Calculated properties

Within r²SCAN, tetragonal Tm5Ir4Si10 (P4/mbm, tetragonal) is found to have a states at the Fermi level per eV per atom of its element (Tm 5d) of 0.45, a states at the Fermi level per eV per atom of its element (Ir 5d) of 0.32 and a states at the Fermi level per eV per atom of its element (Si 3p) of 0.23.
tetragonal indium bismuthide (P4/nmm, tetragonal) was studied in r²SCAN+rVV10, where its states at the Fermi level per eV per atom of its element (In 5s) equals 0.053, its states at the Fermi level per eV per atom of its element (In 5p) equals 0.10, its states at the Fermi level per eV per atom of its element (Bi 6s) equals 0.013 and its states at the Fermi level per eV per atom of its element (Bi 6p) equals 0.29.
Within r²SCAN, Ag3ZrF8 (Pm-3m) is found to have a states at the Fermi level per eV per atom of its element (Ag 4d) of 2.11, a states at the Fermi level per eV per atom of its element (Zr 4d) of 0.048 and a states at the Fermi level per eV per atom of its element (F 2p) of 0.25.
Within r²SCAN+rVV10, orthorhombic Ba2SbSe3 (Immm, orthorhombic) is found to have a states at the Fermi level per eV per atom of its element (Ba 5d) of 0.034, a states at the Fermi level per eV per atom of its element (Sb 5s) of 0.10, a states at the Fermi level per eV per atom of its element (Sb 5p) of 0.39 and a states at the Fermi level per eV per atom of its element (Se 4p) of 0.13.